Calculated properties

At the PET-MAD level, TiNiAs (Pnma) (temperature: 1600) shows a difference between the largest and the smallest expansion along the cell's axes, from 300 K to 1600 K, in dynamics under a universal potential of 4.1 10⁻⁶/K.